Simulation summary

compound  space group  functional  max. principal optical refractive index extrapolated to zero photon energy  oscillator energy in the single-oscillator model of refractive index dispersion [eV]
Pb3SnTe4  P4/mmm, No. 123  r²SCAN+rVV10 with the gap of HSE06, with independent particles  5.14  2.0
Bi4GeTe7  P-3m1, No. 164  r²SCAN+rVV10 with the gap of HSE06, with independent particles  5.34  2.1
magnesium telluride  F-43m, No. 216  r²SCAN with the gap of HSE06, with independent particles  2.27  5.8
LuTa3O9  P2_1/m, No. 11  r²SCAN with the gap of HSE06, with independent particles  2.17  8.4
Ba3Lu2O6  I4/mmm, No. 139  r²SCAN with the gap of HSE06, with independent particles  2.00  8.8
CaGe4O9  P321, No. 150  r²SCAN with the gap of HSE06, with independent particles  1.78  11.2
Ruddlesden-Popper distrontium titanate  -  r²SCAN with the gap of HSE06, with independent particles  2.07  8.2
Ba2CaTeO6  Fm-3m, No. 225  r²SCAN with the gap of HSE06, with independent particles  1.88  11.0
wolframite indium orthotantalate  -  r²SCAN with the gap of HSE06, with independent particles  2.09  9.3
magnesium metagermanate ilmenite  -  r²SCAN with the gap of HSE06, with independent particles  1.80  12.7